DFT results

Compound; System; Theory; Remark; Result
amorphous HfO2 film surface carrying 6.7 fluorine atoms per nm²; etch step *HfF4 + HF(g) → *HfF4-F + H (on 1 O), where F is shared with Hf (HF splitting its H-F bond), at a site where one Hf atom starts bonded to O at 1.96, O at 2.03, O at 2.03, F at 2.16, F at 2.18, F at 2.25, F at 2.43 Å, 1.19 nm² cell; ωB97M-V//r²SCAN+rVV10; "not checked against measurements; a barrierless path may exist; a higher saddle may lie on the way; one patch of a glass that a learned potential made; one site of one small amorphous model; other bonds change too; the product isn't quite the equation's; the saddle covers only a later part of the step; the saddle covers only part of the step; the surface is metastable, as it has a lower form"; reverse activation energy 0.19 eV
an extra Sn atom in amorphous HfO2; charge +2, mean over cells; r²SCAN+rVV10 on r²SCAN geometries; "not checked against measurements; a learned potential made the glass; a lower path may be missing; the glass settles at the lowest site, which raises the barrier"; migration energy barrier to a distance of 10 Å, referenced to the lowest site 4.14 eV
gas-phase ion-pair formation e⁻ + LaEt2(OH) → LaEt2⁺ + OH⁻ + e⁻; -; B2GP-PLYP-D3(BJ)//ωB97X-D3(BJ); not checked against measurements; thermochemical threshold at 0 K 8.26 eV
S_Si with additional H near the SiO2/Si(001) interface of model 3; 3.7 Å into the Si from interface 1; HSE06; one site in one model; "total spin magnetisation in charge state 0 1 μ_B; largest local magnetic moment by Hirshfeld analysis, on Si, charge state 0 0.24 μ_B"